Calculated properties

| Compound | Symmetry | Functional | Computed whole band gap of the insulating spin [eV] |
|---|---|---|---|
| CaBi2RhO6 | P21/c, no. 14 | DFT-r2SCAN | 1.81 |